Simulation summary

Calculations on ordered Mg₀.₅Cd₁.₅CuO₃ [P3m1] with WC yield a formation energy of -1.19 eV atom⁻¹.
Calculations on ordered Sb₀.₅P₁.₅Al [P3m1] with DFT-PBE yield a formation energy of -0.21 eV atom⁻¹.
Calculations on an isolated sheet of BeSiCSe with RPBE+D3+SOC yield a formation energy of 0.34 eV atom⁻¹.
With DFT (LDA), we obtain for YAlO₃ [I4/mcm] a formation energy of -3.69 eV atom⁻¹. Experimentally, YAlO3 (perovskite, Pnma) has a formation enthalpy of -1813.4 kJ/mol (298 K).
Calculations on W3NbSe2Te6 [Pm] with optB88-vdW yield a formation energy of -0.20 eV atom⁻¹.
With PET-MAD-S 1.6 (machine-learned potential), we obtain for ordered In₀.₅Ga₀.₅Se₀.₅Te₀.₅ [Cm] (remark: doubtful: it includes the strain energy of another functional's geometry) a formation energy of -0.46 eV atom⁻¹.
With PBE+U, we obtain for Li₄Mn₅Fe₃O₁₆ [Cm] a formation energy of -1.95 eV atom⁻¹.
Calculations on TaNbC [P3m1] (P3m1 order with 17% unlike pairs) with PET-OMat-S (machine-learned potential) yield a formation energy of -0.57 eV atom⁻¹.
Calculations on ordered In₀.₂₅Ga₀.₅Al₀.₂₅P [Cm] with LAK (remark: doubtful: it includes the strain energy of another functional's geometry) yield a formation energy of -0.54 eV atom⁻¹.
With DFT-PBE, we obtain for ordered In₀.₆Al₀.₄P [R3m] a formation energy of -0.36 eV atom⁻¹.
With DFT (LDA), we obtain for W4STe7 [P3m1] (remark: doubtful: it includes the strain energy of another functional's geometry) a formation energy of -0.18 eV atom⁻¹.
Calculations on rutile-type SiO₂ with r2SCAN+D3(BJ) (remark: doubtful: it includes the strain energy of another functional's geometry) yield a formation energy of -2.98 eV atom⁻¹. In experiments on it, the formation enthalpy is -874.4 kJ/mol, or -3.0207 eV/atom (stishovite, 298 K).
With SevenNet-0 (machine-learned potential), we obtain for GaAl₅As₆ [P3m1] a formation energy of -0.47 eV atom⁻¹.
With DFT-PBE, we obtain for SiCO₄ [P4/nbm] a formation energy of -0.86 eV atom⁻¹.
With DFT-PBEsol, we obtain for cubic SrHfO₃ [Pm3̄m] a formation energy of -3.43 eV atom⁻¹. As measured, SrHfO3 (Pnma) has a formation enthalpy of -426.26 kcal/mol, or -3.6969 eV/atom (298 K).
Calculations on rutile VO2 [P42/mnm] with DFT-r2SCAN (remark: doubtful: it includes the strain energy of another functional's geometry) yield a formation energy of -2.63 eV atom⁻¹. Experiment gives it a formation enthalpy of -713 kJ/mol (tetragonal).
Calculations on AgAu₃Se₂ [R3̄m] with DFT-PBEsol yield a formation energy of 0.10 eV atom⁻¹.
With DFT-r2SCAN, we obtain for ordered CdS₀.₆Se₀.₄ [R3m] (remark: doubtful: it includes the strain energy of another functional's geometry) a formation energy of -0.77 eV atom⁻¹.
With DFT-PBE, we obtain for PdCo₂Si₆ [P3̄m1] (remark: doubtful: it includes the strain energy of another functional's geometry) a formation energy of -0.36 eV atom⁻¹.
With DFT-PBEsol, we obtain for SnTeO₄ [Cmmm] a formation energy of -1.31 eV atom⁻¹.
Calculations on eta2-AlCu with DFT-r2SCAN (remark: doubtful: it includes the strain energy of another functional's geometry) yield a formation energy of -0.23 eV atom⁻¹. When AlCu (C2/m) is measured, the formation enthalpy is -9.8 kcal/mol (298 K).
Calculations on Sc₄GeO₈ [C2/m] with DFT (LDA) yield a formation energy of -3.39 eV atom⁻¹.
Calculations on a sheet of ZrSeTe with DFT-PBE yield a formation energy of -1.12 eV atom⁻¹.
With DFT-r2SCAN, we obtain for ReSSe [R3m] (remark: doubtful: it includes the strain energy of another functional's geometry) a formation energy of -0.20 eV atom⁻¹.